tetragonal lanthanum arsenate [#141]
functional: DFT-r2SCAN
calculated electronic band gap: 4.76 eV

rhombohedral CS<sub>14</sub> [#166], ε<sub>biax</sub> = +1.5% in the (0001) plane
functional: M06-2X
calculated direct band gap: 6.097 eV